First-principles data

Compound	Space group	System	Functional	Remark	Result
HfTaN2	Pbcm	sulfur interstitial defect (S_i)	r2SCAN meta-GGA	with one N atom pushed out of its site, with the framework broken	E_bind (single S interstitial) -6.23 eV
Pt5Ge	C2/m	sulfur interstitial defect (S_i)	r2SCAN meta-GGA	-	E_bind (single S interstitial) -1.66 eV; relaxation volume Ω_rel of an interstitial sulfur atom 23.1 Å^3; change in the cell's net magnetic moment due to a single sulfur interstitial 0.00 μ_B
Hf2TaC2	C2/c	interstitial S	r2SCAN meta-GGA	-	E_bind (single S interstitial) 2.00 eV; relaxation volume Ω_rel of an interstitial sulfur atom 10.2 Å^3; change in the cell's net magnetic moment due to a single sulfur interstitial 0.00 μ_B
ZrAl4C4	P-3m1	interstitial S	r2SCAN meta-GGA	-	E_bind (single S interstitial) -2.75 eV; relaxation volume Ω_rel of an interstitial sulfur atom 23.3 Å^3; change in the cell's net magnetic moment due to a single sulfur interstitial 0.00 μ_B
Nb3AlC2	P63/mmc	sulfur interstitial defect (S_i)	r2SCAN meta-GGA	-	E_bind (single S interstitial) -0.96 eV; relaxation volume Ω_rel of an interstitial sulfur atom 15.6 Å^3; change in the cell's net magnetic moment due to a single sulfur interstitial 0.00 μ_B
rock-salt InAs	Fm-3m	interstitial S	r2SCAN meta-GGA	with one As atom pushed out of its site, with the framework broken	E_bind (single S interstitial) 0.49 eV
D022 TiAl3	I4/mmm	sulfur interstitial defect (S_i)	r2SCAN meta-GGA	-	E_bind (single S interstitial) -1.83 eV; relaxation volume Ω_rel of an interstitial sulfur atom 22.7 Å^3; change in the cell's net magnetic moment due to a single sulfur interstitial 0.00 μ_B
Cu3SbTe4	I-42m	interstitial S	r2SCAN+rVV10	with the framework broken	E_bind (single S interstitial) -1.08 eV
Zr3GaC	Cmcm	interstitial S	r2SCAN meta-GGA	-	E_bind (single S interstitial) 0.37 eV; relaxation volume Ω_rel of an interstitial sulfur atom 16.9 Å^3; change in the cell's net magnetic moment due to a single sulfur interstitial 0.00 μ_B
Pt13B2	P-1	interstitial S	r2SCAN meta-GGA	with the framework broken	E_bind (single S interstitial) -0.92 eV
FeCo7	Fm-3m	sulfur interstitial defect (S_i)	r2SCAN meta-GGA	-	E_bind (single S interstitial) -2.61 eV; relaxation volume Ω_rel of an interstitial sulfur atom 15.4 Å^3; change in the cell's net magnetic moment due to a single sulfur interstitial -1.88 μ_B
Zr3RuO	Cmcm	sulfur interstitial defect (S_i)	r2SCAN meta-GGA	with one O atom pushed out of its site, with the framework broken	E_bind (single S interstitial) 1.34 eV
Ca2GdO3	P-3m1	sulfur interstitial defect (S_i)	r2SCAN meta-GGA	with one O atom pushed out of its site, with the framework broken	E_bind (single S interstitial) 1.14 eV
Y4Si3	I-43d	interstitial S	r2SCAN meta-GGA	-	E_bind (single S interstitial) 0.67 eV; relaxation volume Ω_rel of an interstitial sulfur atom 23.2 Å^3; change in the cell's net magnetic moment due to a single sulfur interstitial 0.00 μ_B
Ti3SiN2	P63/mmc	sulfur interstitial defect (S_i)	r2SCAN meta-GGA	with one N atom pushed out of its site, with the framework broken	E_bind (single S interstitial) -1.76 eV
cubic Ti2C	-	sulfur interstitial defect (S_i)	r2SCAN meta-GGA	-	E_bind (single S interstitial) 2.95 eV; relaxation volume Ω_rel of an interstitial sulfur atom 13.8 Å^3; change in the cell's net magnetic moment due to a single sulfur interstitial 0.00 μ_B
Nb2Be3Si	Fmmm	sulfur interstitial defect (S_i)	r2SCAN meta-GGA	-	E_bind (single S interstitial) -2.00 eV; relaxation volume Ω_rel of an interstitial sulfur atom 16.3 Å^3; change in the cell's net magnetic moment due to a single sulfur interstitial 0.00 μ_B
Nb4O5	P42/nmc	sulfur interstitial defect (S_i)	r2SCAN meta-GGA	may include the filling of a band, with the framework broken	E_bind (single S interstitial) -1.23 eV
Zr4CuN2	Cmcm	sulfur interstitial defect (S_i)	r2SCAN meta-GGA	with one N atom pushed out of its site, with the framework broken	E_bind (single S interstitial) 0.57 eV
Zr6N5	C2/m	sulfur interstitial defect (S_i)	r2SCAN meta-GGA	-	E_bind (single S interstitial) 1.24 eV; relaxation volume Ω_rel of an interstitial sulfur atom 11.8 Å^3; change in the cell's net magnetic moment due to a single sulfur interstitial 0.00 μ_B
PdAs2O6	P-31m	sulfur interstitial defect (S_i)	r2SCAN meta-GGA	for that concentration alone	E_bind (single S interstitial) -4.16 eV
Hf5Al2C3	R-3m	sulfur interstitial defect (S_i)	r2SCAN meta-GGA	with the framework broken	E_bind (single S interstitial) 1.01 eV
Sc3GeN2	P63/mmc	sulfur interstitial defect (S_i)	r2SCAN meta-GGA	-	E_bind (single S interstitial) -0.30 eV; relaxation volume Ω_rel of an interstitial sulfur atom 12.4 Å^3; change in the cell's net magnetic moment due to a single sulfur interstitial 0.00 μ_B
alpha-Sr2V2O7	-	sulfur interstitial defect (S_i)	r2SCAN meta-GGA	-	E_bind (single S interstitial) -1.68 eV; relaxation volume Ω_rel of an interstitial sulfur atom 18.5 Å^3; change in the cell's net magnetic moment due to a single sulfur interstitial 0.00 μ_B
TaW3	Immm	interstitial S	r2SCAN meta-GGA	-	E_bind (single S interstitial) -3.84 eV; relaxation volume Ω_rel of an interstitial sulfur atom 20.3 Å^3; change in the cell's net magnetic moment due to a single sulfur interstitial 0.00 μ_B
UZrC2	R-3m	sulfur interstitial defect (S_i)	r2SCAN meta-GGA	with one C atom pushed out of its site, with the framework broken	E_bind (single S interstitial) 0.00 eV
YHf3N4	P63/mmc	interstitial S	r2SCAN meta-GGA	with one N atom pushed out of its site, with the framework broken	E_bind (single S interstitial) -4.12 eV
GaTi3N2	P63/mmc	sulfur interstitial defect (S_i)	r2SCAN meta-GGA	-	E_bind (single S interstitial) -1.85 eV; relaxation volume Ω_rel of an interstitial sulfur atom 7.7 Å^3; change in the cell's net magnetic moment due to a single sulfur interstitial 0.00 μ_B
Ti6N	P-31m	interstitial S	r2SCAN meta-GGA	-	E_bind (single S interstitial) 2.33 eV; relaxation volume Ω_rel of an interstitial sulfur atom 16.5 Å^3; change in the cell's net magnetic moment due to a single sulfur interstitial 0.00 μ_B
Fe5Al	C2/m	sulfur interstitial defect (S_i)	r2SCAN meta-GGA	-	E_bind (single S interstitial) -1.54 eV; relaxation volume Ω_rel of an interstitial sulfur atom 18.9 Å^3; change in the cell's net magnetic moment due to a single sulfur interstitial 0.09 μ_B
Hf3BN2	Immm	sulfur interstitial defect (S_i)	r2SCAN meta-GGA	with one N atom pushed out of its site, with the framework broken	E_bind (single S interstitial) -2.46 eV
monoclinic Nb6C5	-	sulfur interstitial defect (S_i)	r2SCAN meta-GGA	-	E_bind (single S interstitial) -0.67 eV; relaxation volume Ω_rel of an interstitial sulfur atom 13.0 Å^3; change in the cell's net magnetic moment due to a single sulfur interstitial 0.00 μ_B